- Sn5AuSc in P4/mmm, tetragonal: DFT (LDA) (remark: doubtful) D(E) averaged from about 0.2 eV below to about 0.2 eV above E_F 0.511 states/eV per atom
- NiPt3 in P4/mmm, tetragonal: AM05 D(E) averaged from about 0.2 eV below to about 0.2 eV above E_F 1.583 states/eV per atom, average v_F 3.162 10⁵ m/s, spin polarization near the Fermi level -21.13 %, maximum site-projected spin moment 0.715 Bohr magnetons
- NiCo3Fe4 in I4/mmm, tetragonal: DFT (PBEsol) D(E) averaged from about 0.2 eV below to about 0.2 eV above E_F 1.067 states/eV per atom, spin polarization near the Fermi level -74.12 %, maximum site-projected spin moment 2.682 Bohr magnetons
- AuAg2 in P-3m1, trigonal: AM05 D(E) averaged from about 0.2 eV below to about 0.2 eV above E_F 0.274 states/eV per atom, average v_F 12.87 10⁵ m/s
- PbHg4S5 in I4/mmm: DFT (LDA) D(E) averaged from about 0.2 eV below to about 0.2 eV above E_F 0.283 states/eV per atom
- MoTaS2Se2, two-dimensional (2D) nanosheet, +4% uniaxial strain along the shortest lattice vector, other dimensions fixed: DFT (r2SCAN) D(E) averaged from about 0.2 eV below to about 0.2 eV above E_F 0.409 states/eV per atom, strain-induced change in total energy 17.65 meV/atom, in-plane uniaxial stress (+ tensile, − compressive) 4.254 N/m
- Cu4PdSr in P-6m2, hexagonal: DFT (r2SCAN) (remark: doubtful: the k-mesh, or the interpolation on it, may be too coarse) D(E) averaged from about 0.2 eV below to about 0.2 eV above E_F 0.282 states/eV per atom
- PbCd3Te4 in Pm-3m, cubic: MS1 D(E) averaged from about 0.2 eV below to about 0.2 eV above E_F 0.245 states/eV per atom
- Bi2O2Te in I4/mmm, tetragonal, under biaxial strain of +2.4% in the (100) plane: DFT (LDA) D(E) averaged from about 0.2 eV below to about 0.2 eV above E_F 0.075 states/eV per atom
- ordered Cd2PdGa0.5Al0.5 in P-6m2, hexagonal: DFT (r2SCAN) D(E) averaged from about 0.2 eV below to about 0.2 eV above E_F 0.214 states/eV per atom
- PtSnNbS6 in R3, rhombohedral: HISS+SOC D(E) averaged from about 0.2 eV below to about 0.2 eV above E_F 0.283 states/eV per atom
- InNbHfC in P-3m1, trigonal: r2SCAN+SOC D(E) averaged from about 0.2 eV below to about 0.2 eV above E_F 0.280 states/eV per atom